PBEsol gives YFeB (space group P4/nmm, tetragonal) a volume of 15.6 Å³/atom.